1. Al(CH₃)₃F on Al-terminated ZrAl₃(110) with the ZrAl₃-type (D0₂₃) structure: optB88-vdW//rev-vdW-DF2 (remark: the same calculation in rev-vdW-DF2 missed its lab check) formation energy relative to Al(s), CH₄(g), HF(g) and H₂(g) -1.22 eV
2. GaN (P63mc) with P on 6.25% of the N sites (2.7×10²¹ cm⁻³), periodic array of neutral dopants, at the undoped r2SCAN lattice, no spin-orbit coupling: HSE06 on r²SCAN geometries (remark: not checked against measurements) M_rms·V_cell for dopant scattering of electrons (q = 0.61 Å⁻¹, states 1.21 eV from E_c) 42 eV Å³
3. gaseous TeF5, name: tellurium pentafluoride: G0W0@ωB97X-D3(BJ)//ωB97X-D3(BJ) (remark: not checked against measurements) E_B of occupied level 7 (numbered from the HOMO, degenerate levels grouped) 18.5 eV, E_B of occupied level 8 (numbered from the HOMO, degenerate levels grouped) 18.9 eV, E_B of occupied level 9 (numbered from the HOMO, degenerate levels grouped) 19.3 eV, E_B of occupied level 10 (numbered from the HOMO, degenerate levels grouped) 23.3 eV, E_B of occupied level 11 (numbered from the HOMO, degenerate levels grouped) 23.8 eV, E_B of occupied level 12 (numbered from the HOMO, degenerate levels grouped) 37.2 eV
4. bare β-Ga₂O₃ (010) surface, C atom (bonded to O and Mo, and to O of the surface) of intact adsorbed Mo(CO)6, coverage = 0.73/nm2: r²SCAN on r²SCAN+rVV10 geometries (remark: the surface is metastable, as it has a lower form; less sure, as electrons probably drifted into a level that the hole pulls down) Bader atomic charge q(C) in the core-hole final state, hole charge counted 0.35 e, change in adsorbate Bader electron population from the ground state to the core-hole state (overestimates electron transfer) 0.80